Q: What does r²SCAN+rVV10 give for the reaction O-H* + AlMe3 → O-AlMe2* + CH4 (first ligand exchange) on dried amorphous SiO2, with strained, exposed Si and 1.4 free OH per nm² (1.45 nm² cell) (remark: not checked against measurements; one patch of a glass that a learned potential made)?
A: The adsorption energy before reaction (negative if bound) is -1.04 eV, the energy change on going from the separated reactants to the separated products is -2.33 eV, the reaction energy to the adsorbed product state, referenced to the separated reactants, before desorption is -2.43 eV and the E_des of the gaseous product is 0.10 eV.